First-principles data

compound; case; method; remark; result
Br-covered Ge(001)-2×1; "reaction H2(g) + Br* → H* + HBr(g) (exchange with a surface group; the two bonds swap partners) at a surface Ge atom, 2.56 nm² cell"; HSE06-D3(BJ)//r²SCAN+rVV10; not checked against measurements; "binding energy before reaction (negative if bound) -0.05 eV; reaction energy after desorption of the gaseous product, relative to the separated reactants 0.76 eV; energy change from separated reactants to products still adsorbed on the surface 0.50 eV; energy required to desorb the gaseous product 0.25 eV"
NH2/NH-terminated β-Si3N4(0001) (6.0 NH2/nm², 6.0 NH/nm²); etch step (*N)2(*NH)Si(OH) + HF(g) → (*N)2(*NH)SiF + H2O(g) (HF replacing OH), 1.50 nm² surface cell; r²SCAN+rVV10; not checked against measurements; "binding energy of the reactant to the surface (negative if bound) -0.73 eV; relative energy of the separated products (separated reactants = 0) -0.28 eV; relative energy of the adsorbed product state (separated reactants = 0) -0.82 eV; E_des of the gaseous product 0.54 eV"
(110) surface of silicon with every outermost atom terminated by a single hydrogen atom; etch step (*Si)(*SiH)2SiCl + HCl(g) → (*SiH)2SiCl2 + *SiH (HCl breaking the Si-Si back bond), 1.25 nm² surface cell; HSE06-D3(BJ)//r²SCAN+rVV10 with a ωB97M-V cluster correction; not checked against measurements; "binding energy of the reactant to the surface (negative if bound) -0.17 eV; product energy minus the sum of the isolated reactant energies -0.50 eV"
amorphous SiO2 with an areal OH density of 4.1 groups/nm²; reaction O-H* + Si(nPr)(OMe)3 → O-Si(OMe)3* + C3H8 (first ligand exchange), 1.45 nm² surface cell; ωB97M-V//r²SCAN+rVV10 with a CCSD(T) cluster correction; "not checked against measurements; one patch of a glass that a learned potential made"; "binding energy before reaction (negative if bound) -1.46 eV; reaction energy after desorption of the gaseous product, relative to the separated reactants -2.16 eV; energy change from separated reactants to products still adsorbed on the surface -2.56 eV; energy required to desorb the gaseous product 0.40 eV"
clean β2(2×4)-reconstructed GaAs(001); reaction AsH3(g) → AsH2* + H* (dissociative adsorption) at the two atoms of one dimer (bare As and bare As), outermost-layer dimer, 2.55 nm² slab cell; RPBE//r²SCAN+rVV10; "not checked against measurements; the adsorbed state is at another site"; binding energy before reaction (negative if bound) -0.05 eV
amorphous InGaZnO4 with an areal OH density of 6.9 groups/nm²; "reaction O-AlCl2* + H2O → O-AlCl(OH)* + HCl (co-reactant's ligand exchange; following O-H* + AlCl3 → O-AlCl2* + HCl; the grafted Al is bonded to one O and one OH of the surface), 1.16 nm² surface cell"; r²SCAN+rVV10; "not checked against measurements; one patch of a glass that a learned potential made"; "binding energy before reaction (negative if bound) -0.98 eV; reaction energy after desorption of the gaseous product, relative to the separated reactants 0.40 eV; reaction energy ΔE, separated reactants → separated products, at the most favorable site found 0.24 eV; energy change from separated reactants to products still adsorbed on the surface -0.14 eV; energy required to desorb the gaseous product 0.53 eV"
stepped (0001) surface of 4H-SiC (bilayer step height), all other surface sites capped by H; reaction SiF4(g) → SiF3* + F* (dissociative adsorption) at two neighbouring atoms of a step's edge (bare C and bare C), 2.62 nm² surface cell; HSE06-D3(BJ)//r²SCAN+rVV10; not checked against measurements; "binding energy before reaction (negative if bound) -0.27 eV; reaction energy with the separated reactants as the zero of energy, to the product -1.06 eV"
adsorbate-free MgO(100); ligand transfer O* + Hacac → O-H* + acac*, which hands acac to a top Mg atom (originally bonded to 5 O), 1.41 nm² surface cell; RPBE//r²SCAN+rVV10; not checked against measurements; "initial-state adsorption energy E_ads (negative values indicate binding) 0.22 eV; reaction energy with the separated reactants as the zero of energy -0.05 eV"